Calculated properties

Task: estimate the r2SCAN result for Pu$_2$Cl$_2$F$_3$ (space group C2/m).
Answer: sizes of spin moments (with spin-orbit coupling, Pu) 4.62 μB

Task: estimate the r²SCAN+U result for Cu$_2$CoGaO$_4$ (space group P-3m1).
Answer: quadrupole coupling size (Co) 5.52 MHz, highest NQR line (Co) 1.18 MHz, field gradient Vzz (Ga) 2.01 ×10²¹ V/m², field gradient's asymmetry (Ga) 0.00, quadrupole coupling size (Ga) 8.32 MHz and highest NQR line (Ga) 4.16 MHz

Task: estimate the r²SCAN+U result for BaNiIrO$_6$ (space group P312).
Answer: nearest neighbours (Ni–O) 1.87 Å, nearest neighbours (Ir–O) 1.92 Å and nearest neighbours (Ba–O) 2.65 Å

Task: estimate the r²SCAN+rVV10 result for Ba2InTiSe5 (space group Cmc21).
Answer: formation energy -1.65 eV per atom